DFT results

Pd diffusion along the Σ5 (210)[001] symmetric tilt grain boundary in fcc Cu by r2SCAN (remark: this method missed its lab check) => E_seg relative to the most stable bulk Cu site (negative = bound) -0.34 eV